Calculated properties

## amorphous InGaZnO₄ with a low mass density of 5.24 g cm⁻³, O atom (neighbours Ga at 1.85 Å (which has 4 O), Zn at 1.87 Å (3 O), Zn at 1.99 Å (4 O)), quenched sample no. 3, free of defects, convolved with a 1 eV broadening function, energies calibrated on the observed peak of ZnO
LAK with a full core hole on r2SCAN geometries results
remark: not checked against measurements; a learned potential made the glass
O K-edge XAS peak cross-section (1st of 3 peaks): 1.27 Mb
O K-edge XANES peak height (absolute cross section, 2nd of 3 peaks): 0.58 Mb
O K-edge absorption cross section at the 3rd of 3 peaks: 0.43 Mb

## amorphous phase of In-Ga-Zn-O with 1:3:6 cation stoichiometry, O atom (neighbours Ga at 1.86 Å (which has 4 O), Zn at 1.95 Å (4 O), Zn at 2.00 Å (3 O), Zn at 2.24 Å (4 O); 2.69 Å from the defect) at an O vacancy (charge 0; the missing O was bonded to 4 Zn; nearest metals Zn at 1.6 Å, Zn at 1.7 Å, Zn at 1.8 Å, Zn at 1.9 Å and Zn at 2.7 Å), 1 eV smearing, energy calibration from the experimental ZnO peak position
r2SCAN with half a core hole results
remark: not checked against measurements; a learned potential made the glass
O K-edge XAS peak cross-section (1st of 3 peaks): 1.32 Mb
O K-edge XANES peak height (absolute cross section, 2nd of 3 peaks): 1.07 Mb
O K-edge absorption cross section at the 3rd of 3 peaks: 0.60 Mb

## amorphous oxide of In and Ga in the atomic ratio 1:1, mean spectrum of 8 random O atoms, quenched sample no. 3, free of defects, convolved with a 1 eV broadening function, energies calibrated on the observed peak of ZnO
r2SCAN with a full core hole results
remark: not checked against measurements; a learned potential made the glass
O K-edge XAS peak cross-section (1st of 2 peaks): 1.02 Mb
O K-edge XANES peak height (absolute cross section, 2nd of 2 peaks): 0.82 Mb

## amorphous phase of In-Ga-Zn-O with 3:1:1 cation stoichiometry, O atom (of a hydroxyl; neighbours In at 2.27 Å (which has 6 O), In at 2.28 Å (6 O), In at 2.62 Å (6 O); H at 0.972 Å; 0.97 Å from the defect) at interstitial H (charge +1; as a hydroxyl; nearest metals In at 2.6 Å, In at 2.6 Å, In at 3.0 Å, Ga at 3.2 Å and In at 3.8 Å), 1 eV smearing, energy calibration from the experimental ZnO peak position
LAK with a full core hole on r2SCAN geometries results
remark: not checked against measurements; a learned potential made the glass
O K-edge XAS peak cross-section (1st of 2 peaks): 1.86 Mb
O K-edge XANES peak height (absolute cross section, 2nd of 2 peaks): 0.81 Mb

## amorphous phase of In-Ga-Zn-O with 2:1:2 cation stoichiometry, O atom (neighbours Ga at 1.84 Å (which has 4 O), Ga at 1.88 Å (5 O), In at 2.38 Å (5 O)), quenched sample no. 4, free of defects, convolved with a 1 eV broadening function, energies calibrated on the observed peak of ZnO
r2SCAN with half a core hole results
remark: not checked against measurements; a learned potential made the glass
O K-edge XAS peak cross-section (1st of 2 peaks): 0.99 Mb
O K-edge XANES peak height (absolute cross section, 2nd of 2 peaks): 1.31 Mb

## amorphous phase of In-Ga-Zn-O with 1:3:2 cation stoichiometry, O atom (neighbours Ga at 1.84 Å (which has 4 O), Ga at 1.88 Å (5 O), In at 2.15 Å (6 O)), quenched sample no. 3, free of defects, convolved with a 1 eV broadening function, energies calibrated on the observed peak of ZnO
LAK with a full core hole on r2SCAN geometries results
remark: not checked against measurements; a learned potential made the glass
O K-edge XAS peak cross-section (1st of 2 peaks): 0.99 Mb
O K-edge XANES peak height (absolute cross section, 2nd of 2 peaks): 1.00 Mb

## amorphous In-Ga-Zn oxide (In:Ga:Zn = 1:2:1), O atom (neighbours Ga at 1.92 Å (which has 5 O), Zn at 1.92 Å (4 O), Zn at 1.95 Å (4 O), In at 2.41 Å (6 O)), defect-free, quenched sample 4, 1 eV broadening, energy scale calibrated to ZnO's measured peak
LAK with a full core hole on r2SCAN geometries results
remark: not checked against measurements; a learned potential made the glass
O K-edge XAS peak cross-section (1st of 4 peaks): 0.99 Mb
O K-edge XANES peak height (absolute cross section, 2nd of 4 peaks): 0.71 Mb
O K-edge absorption cross section at the 3rd of 4 peaks: 0.84 Mb
photoabsorption cross-section σ at O K-edge peak 4 of 4: 0.40 Mb

## amorphous phase of In-Ga-Zn-O with 2:1:1 cation stoichiometry, O atom (neighbours Ga at 1.82 Å (which has 4 O), In at 2.11 Å (5 O), In at 2.23 Å (6 O)), quenched sample no. 1, free of defects, convolved with a 1 eV broadening function, energies calibrated on the observed peak of ZnO
r2SCAN with half a core hole results
remark: not checked against measurements; a learned potential made the glass
O K-edge XAS peak cross-section (1st of 2 peaks): 1.02 Mb
O K-edge XANES peak height (absolute cross section, 2nd of 2 peaks): 1.09 Mb

## amorphous phase of In-Ga-Zn-O with 3:1:2 cation stoichiometry, O atom (neighbours Zn at 1.96 Å (which has 4 O), Zn at 1.97 Å (4 O), Zn at 1.98 Å (4 O), Zn at 2.01 Å (4 O)), defect-free melt-quenched model 3, after rearrangement to a lower-energy configuration, 1 eV broadening, energies calibrated against the measured peak of ZnO
r2SCAN with a full core hole results
remark: not checked against measurements; a learned potential made the glass
O K-edge XAS peak cross-section (1st of 2 peaks): 1.28 Mb
O K-edge XANES peak height (absolute cross section, 2nd of 2 peaks): 0.55 Mb

## amorphous phase of In-Ga-Zn-O with 10:1:1 cation stoichiometry, O atom (of a hydroxyl; neighbours In at 2.24 Å (which has 5 O), In at 2.29 Å (6 O), In at 2.34 Å (6 O); H at 0.974 Å; 0.97 Å from the defect) at interstitial H (charge +1; as a hydroxyl; nearest metals In at 2.6 Å, In at 2.7 Å, In at 2.8 Å, Ga at 3.0 Å and In at 3.2 Å), 1 eV smearing, energy calibration from the experimental ZnO peak position
LAK with a full core hole on r2SCAN geometries results
remark: not checked against measurements; a learned potential made the glass
O K-edge XAS peak cross-section (1st of 2 peaks): 1.85 Mb
O K-edge XANES peak height (absolute cross section, 2nd of 2 peaks): 0.62 Mb

## amorphous phase of In-Ga-Zn-O with 1:1:4 cation stoichiometry, O atom (of a hydroxyl; neighbours Ga at 1.88 Å (which has 4 O), Zn at 2.05 Å (5 O), Zn at 2.24 Å (5 O); H at 1.010 Å; 1.01 Å from the defect) at interstitial H (charge +1; as a hydroxyl; nearest metals Zn at 2.3 Å, Ga at 2.4 Å, Ga at 2.7 Å, Zn at 2.8 Å and Zn at 3.2 Å), 1 eV smearing, energy calibration from the experimental ZnO peak position
LAK with a full core hole on r2SCAN geometries results
remark: not checked against measurements; a learned potential made the glass; includes a lasting rearrangement of the glass
O K-edge XAS peak cross-section (1st of 2 peaks): 1.18 Mb
O K-edge XANES peak height (absolute cross section, 2nd of 2 peaks): 1.42 Mb

## amorphous phase of In-Ga-Zn-O with 5:1:3 cation stoichiometry, O atom (neighbours Zn at 1.97 Å (which has 4 O), In at 2.13 Å (5 O), In at 2.22 Å (4 O), In at 2.35 Å (6 O); 2.66 Å from the defect) at an O vacancy (charge 0; the missing O was bonded to 3 In and 1 Ga; nearest metals In at 2.0 Å, In at 2.1 Å, In at 2.3 Å, Ga at 2.6 Å and In at 3.5 Å), 1 eV smearing, energy calibration from the experimental ZnO peak position
LAK with a full core hole on r2SCAN geometries results
remark: not checked against measurements; a learned potential made the glass; it may ionize in a larger cell
O K-edge XAS peak cross-section (1st of 2 peaks): 0.90 Mb
O K-edge XANES peak height (absolute cross section, 2nd of 2 peaks): 0.87 Mb